SevenNet-0 (machine-learned potential) gives Fe3CoNi2 (C2/m) (+2% biaxial strain in the (001) plane) a volume per atom of 11.5 Å3/atom.

GGA-PBEsol gives MgZnO₂ (#156) a volume per atom of 11.8 Å3/atom.

GGA-PBE predicts that CsKAgSbCl₆ (#216) has a volume per atom of 31.2 Å3/atom.

MACE-MPA-0 (machine-learned potential) gives MgCd₂Zn₂O₅ (#160) a volume per atom of 14.1 Å3/atom.